In experiments on In2S3 (β, I41/amd), the electronic permittivity is 6.5 (300 K, n-type). r²SCAN gives In2S3 (I41md) an electronic permittivity by r2SCAN of 4.44.

r²SCAN predicts that RbY3S4 (R-3m) has a formation energy of -2.20 eV/atom.